DFT results

N substituting for O (site 1 of 6) in TaNbO5 in C2 (1 in 30) was studied in r2SCAN+D3(BJ)-ATM, where its calculated widest gap near the Fermi level equals 1.740 eV and its calculated gap between filled and empty levels equals 1.740 eV.

Sc substituting for Ti in Ruddlesden–Popper Ti2Sr3O7 (1-in-8 replacement) was studied in DFT (PBEsol) (remark: doubtful: the moment doesn't fit the electron count, so bands are partly filled on this k-mesh), where its net spin moment of the cell equals 0.756 μB and its largest spin moment on one atom equals 0.072 μB.

Within DFT-LDA, a neutral O interstitial in Sc3In3Al2N8 in P3m1 (32-atom cell, from the pure elements) (remark: doubtful: it includes the strain energy of another functional's geometry) is found to have a formation energy of -0.5 eV.

Within r2SCAN meta-GGA, NbTa2CN2 in No. 156 is found to have a lattice constant a of 2.976 Å, a lattice constant c of 8.611 Å, a density of 12.44 g/cm³, a mean distance to the nearest neighbour of 2.219 Å and a shortest distance between two atoms of 2.209 Å.

Within r2SCAN+SOC, Pb substituting for In (next to 4 Ag and 6 Au) in In3Ag2Au3 in No. 12 (1-in-9 replacement) (remark: doubtful: it includes the strain energy of another functional's geometry) is found to have a substitution energy of 0.6 eV.

Within HSE06 hybrid DFT, the (0001) surface of Co3Ga2Al2 in R-3m (19.2 Å film) is found to have a calculated band gap of 0.0 eV.

Al5PtCo4 in No. 123 was studied in HSE06 hybrid DFT, where its calculated band gap equals 0.0 eV.

RuNb2Zr2 in No. 160 was studied in LDA (VWN), where its calculated band gap equals 0.0 eV.